[vdW-DF3-opt2] C49 hafnium digermanide: DOS within ~0.4 eV of EF = 0.298 states/eV per atom
[r2SCAN] ordered InSb0.5As0.5 (Cm): average nearest-neighbor distance around Sb (CN = 4) = 2.807 Å